tetragonal TaMo8 (I4/mmm) | v2-sregTM | calculated band gap: 0.00 eV